DFT results

## Cs<sub>2</sub>Hg<sub>2</sub>ZnSnSb<sub>4</sub> [P3m1]
Boltzmann equation in r2SCAN results
r2SCAN BTE coherent share of κ<sub>lat</sub> at 300 K: 9.34 %
mean phonon Γ/ω at 300 K (r2SCAN BTE): 3.72 %